First-principles data

Q: What does MACE-MPA-0 (machine-learned potential) give for La₆MoO₁₂ (R-3)?
A: The elastic constant C44 is 49.87 GPa, the Poisson's ratio (Hill average) is 0.323, the longitudinal speed of sound in a polycrystal is 5.469 km/s, the transverse speed of sound in a polycrystal is 2.798 km/s and the elastic Debye temperature is 368.5 K.

Q: What does SevenNet-0 (machine-learned potential) give for Ru3Al2Si (P4/mmm)?
A: The shear modulus (Hill average) is 62.77 GPa, the Young's modulus (Hill average) is 171.4 GPa, the elastic constant C11 is 293.9 GPa, the elastic constant C12 is 159.5 GPa, the elastic constant C13 is 174.5 GPa and the elastic constant C33 is 307.1 GPa.